Simulation summary

r²SCAN on HSE06 geometries gives a H–C defect pair (H_i–C_O) in polar orthorhombic HfO2 [Pca2_1, #29] (charge 0, spin 1/2, on the O site with 3 Hf at a mean 2.10 Å, about C1 symmetry, nucleus: Hf with 6 O at 2.04 to 2.22 Å, 1 C at 2.29 Å and 1 H at 2.47 Å, 2.29 Å from the atom with the most spin) (remark: this charge is never the stable one; the electron may be partly the host's own; the isotropic part lacks core polarization) a Hf-177 isotropic HFCC of 110 MHz and a dipolar ¹⁷⁷Hf hyperfine coupling constant T (A∥ = a_iso + 2T) of 14.4 MHz.